Computed values

formula & space group & case & theory & remark & result \\
\hline
HfWN$_2$ & P$\bar{6}$m2, No. 187 & - & DFT (PBEsol) & - & ⟨ρλ⟩ (orientational average) 43.67 10⁻¹⁶ Ω m²; ρ$_{0λ}$ within the basal plane 31.85 10⁻¹⁶ Ω m²; ρ$_0$ × λ (∥ c) 169.8 10⁻¹⁶ Ω m²; Poisson's ratio (Voigt–Reuss–Hill average) 0.232; longitudinal wave velocity of the polycrystalline aggregate 6.306 km/s; polycrystalline shear wave velocity 3.725 km/s \\
TiTaGe2 & P4/mmm & - & DFT (r2SCAN) & - & ⟨ρλ⟩ (orientational average) 12.72 10⁻¹⁶ Ω m²; ρ$_{0λ}$ within the basal plane 13.12 10⁻¹⁶ Ω m²; ρ$_0$ × λ (∥ c) 11.98 10⁻¹⁶ Ω m²; Poisson's ratio (Voigt–Reuss–Hill average) 0.307; longitudinal wave velocity of the polycrystalline aggregate 5.035 km/s; polycrystalline shear wave velocity 2.656 km/s \\
TiTaC & R3m, No. 160 & - & DFT (PBEsol) & - & ⟨ρλ⟩ (orientational average) 10.09 10⁻¹⁶ Ω m²; ρ$_{0λ}$ within the basal plane 11.70 10⁻¹⁶ Ω m²; ρ$_0$ × λ (∥ c) 7.910 10⁻¹⁶ Ω m²; Poisson's ratio (Voigt–Reuss–Hill average) 0.394 \\
PtAgCu$_2$ & I$\bar{4}$m2, No. 119 & - & DFT (PBEsol) & - & ⟨ρλ⟩ (orientational average) 9.418 10⁻¹⁶ Ω m²; ρ$_{0λ}$ within the basal plane 9.542 10⁻¹⁶ Ω m²; ρ$_0$ × λ (∥ c) 9.181 10⁻¹⁶ Ω m²; Poisson's ratio (Voigt–Reuss–Hill average) 0.402 \\
TiMoN & R3m, No. 160 & - & DFT (PBEsol) & - & ⟨ρλ⟩ (orientational average) 11.29 10⁻¹⁶ Ω m²; ρ$_{0λ}$ within the basal plane 11.36 10⁻¹⁶ Ω m²; ρ$_0$ × λ (∥ c) 11.16 10⁻¹⁶ Ω m²; Poisson's ratio (Voigt–Reuss–Hill average) 0.384 \\
TiTaCN & P4/mmm, No. 123 & - & DFT (r2SCAN) & - & ⟨ρλ⟩ (orientational average) 7.091 10⁻¹⁶ Ω m²; ρ$_{0λ}$ within the basal plane 7.163 10⁻¹⁶ Ω m²; ρ$_0$ × λ (∥ c) 6.952 10⁻¹⁶ Ω m²; Poisson's ratio (Voigt–Reuss–Hill average) 0.232; longitudinal wave velocity of the polycrystalline aggregate 7.606 km/s; polycrystalline shear wave velocity 4.492 km/s \\
Li3Au & Fm-3m & +1.5% uniaxial strain along [001] & DFT (PBEsol) & doubtful: the differences between the cells may be largely numerical noise or rounding & ⟨ρλ⟩ (orientational average) 12.10 10⁻¹⁶ Ω m²; ρ$_{0λ}$ within the basal plane 12.00 10⁻¹⁶ Ω m²; ρ$_0$ × λ (∥ c) 12.31 10⁻¹⁶ Ω m² \\
zirconium tantalum germanide (ZrTaGe2) & P4/mmm, tetragonal & - & DFT (r2SCAN) & - & ⟨ρλ⟩ (orientational average) 13.97 10⁻¹⁶ Ω m²; ρ$_{0λ}$ within the basal plane 15.10 10⁻¹⁶ Ω m²; ρ$_0$ × λ (∥ c) 12.17 10⁻¹⁶ Ω m²; Poisson's ratio (Voigt–Reuss–Hill average) 0.292; longitudinal wave velocity of the polycrystalline aggregate 4.985 km/s; polycrystalline shear wave velocity 2.702 km/s \\
HfTaC2 & P4/mmm & - & DFT (r2SCAN) & - & ⟨ρλ⟩ (orientational average) 9.896 10⁻¹⁶ Ω m²; ρ$_{0λ}$ within the basal plane 10.33 10⁻¹⁶ Ω m²; ρ$_0$ × λ (∥ c) 9.131 10⁻¹⁶ Ω m²; Poisson's ratio (Voigt–Reuss–Hill average) 0.196; longitudinal wave velocity of the polycrystalline aggregate 6.568 km/s; polycrystalline shear wave velocity 4.037 km/s \\
TaVC & P3m1, No. 156 & - & DFT (PBEsol) & - & ⟨ρλ⟩ (orientational average) 26.14 10⁻¹⁶ Ω m²; ρ$_{0λ}$ within the basal plane 27.45 10⁻¹⁶ Ω m²; ρ$_0$ × λ (∥ c) 23.88 10⁻¹⁶ Ω m²; Poisson's ratio (Voigt–Reuss–Hill average) 0.281; longitudinal wave velocity of the polycrystalline aggregate 6.148 km/s; polycrystalline shear wave velocity 3.391 km/s \\
PtAg & P4/mmm, No. 123 & - & DFT (PBEsol) & - & ⟨ρλ⟩ (orientational average) 8.191 10⁻¹⁶ Ω m²; ρ$_{0λ}$ within the basal plane 6.707 10⁻¹⁶ Ω m²; ρ$_0$ × λ (∥ c) 14.69 10⁻¹⁶ Ω m²; Poisson's ratio (Voigt–Reuss–Hill average) 0.381; longitudinal wave velocity of the polycrystalline aggregate 4.018 km/s; polycrystalline shear wave velocity 1.765 km/s \\
TiTaB2 & P4/mmm & on the lattice of TiTaC2 & DFT (PBEsol) & - & ⟨ρλ⟩ (orientational average) 8.480 10⁻¹⁶ Ω m²; ρ$_{0λ}$ within the basal plane 8.580 10⁻¹⁶ Ω m²; ρ$_0$ × λ (∥ c) 8.287 10⁻¹⁶ Ω m²; Poisson's ratio (Voigt–Reuss–Hill average) 0.281; longitudinal wave velocity of the polycrystalline aggregate 7.496 km/s; polycrystalline shear wave velocity 4.140 km/s \\